formula  space group  case  method  average electron effective mass [m0]
BaPbZrHfO6  No. 25  lattice parameters set to BaPbZrTiO6 values  GGA-PBEsol  0.56